At the PBEsol+SOC level, NdRh2Cd in Pmma shows a N(E) within ~0.2 eV of EF of 0.948 states/eV per atom.

At the DFT-HSE06 level, Pt₂NiCuAl₆ in P3m1 (lattice parameters set to Pt₂NiAgAl₆ values) shows a N(E) within ~0.2 eV of EF of 0.167 states/eV per atom.

According to SOGGA, Co2Pt3Ni2 in I4mm (-1.2% uniaxial strain along [110]) has a N(E) within ~0.2 eV of EF of 1.171 states/eV per atom, a spin polarization near EF of -61.76 % and a largest local spin magnetic moment μ_spin of 1.934 μB.

At the vdW-DF-C09 level, Ta₃MoCo₃Al in P-6m2 shows a N(E) within ~0.2 eV of EF of 0.826 states/eV per atom.

According to r²SCAN+rVV10, Cu₂CrI₆ in R3 has a N(E) within ~0.2 eV of EF of 0.774 states/eV per atom, a spin polarization near EF of 18.89 % and a largest local spin magnetic moment μ_spin of 3.212 μB.

At the BEEF-vdW level, CoCuAl₂ in P4/mmm shows a N(E) within ~0.2 eV of EF of 0.339 states/eV per atom, an average vF of 6.265 10⁵ m/s, a spin polarization near EF of 4.61 % and a largest local spin magnetic moment μ_spin of 0.583 μB.

At the DFT-r2SCAN level, TiNbN2 in P4/mmm (+1.6% biaxial strain in the (001) plane, other dimensions held) shows a N(E) within ~0.2 eV of EF of 0.478 states/eV per atom, an average vF of 7.740 10⁵ m/s and a ⟨σ∥⟩ (tension positive) of 11.24 GPa.

At the DFT-PBEsol level, V₇Ru in I4/mmm (-4.5% axial strain in the [001] direction) shows a N(E) within ~0.2 eV of EF of 0.954 states/eV per atom, an energy difference ΔE with respect to the unstrained lattice of 20.65 meV atom⁻¹ and a stress along the uniaxial loading direction (positive for tension) of -12.33 GPa.

According to DFT-r2SCAN, RuCoCu₂Al₆ in P3m1 has a N(E) within ~0.2 eV of EF of 0.329 states/eV per atom, a G_Hill of 83.12 GPa, a VRH-averaged elastic modulus E of 207.0 GPa, a C11 of 238.2 GPa, a C12 of 86.71 GPa and a C13 of 69.30 GPa.

At the GAM level, ordered AuMg₀.₅Zn₀.₅ in P4/mmm (lattice parameters set to Au₂AgZn values) shows a N(E) within ~0.2 eV of EF of 0.268 states/eV per atom and an average vF of 10.62 10⁵ m/s.

At the optPBE-vdW level, Co₂PdNi₂ in C2/m shows a N(E) within ~0.2 eV of EF of 1.128 states/eV per atom, a spin polarization near EF of -74.43 % and a largest local spin magnetic moment μ_spin of 1.693 μB.

At the TM level, La₂GaAl₂Sn in P-6m2 shows a N(E) within ~0.2 eV of EF of 0.413 states/eV per atom.